First-principles data

compound & symmetry & functional & remark & result \\
\hline
FeGa & Cmcm & hybrid DFT (HSE06) & not the ground state & net magnetization 1.3 Bohr magnetons per atom \\
As1 Ca2 N8 P3 & P1, no. 1 & r2SCAN+D4 & doubtful: it includes the strain energy of another functional's geometry & mixing energy relative to CaP₂N₄ and CaAs₂N₄ in the Cc structure 9.588 meV per atom \\